{"compound": "Sc2Rh", "space_group": "Fd-3m", "method": "DFT-r2SCAN", "number of interstitial electrons per formula unit": 0.26}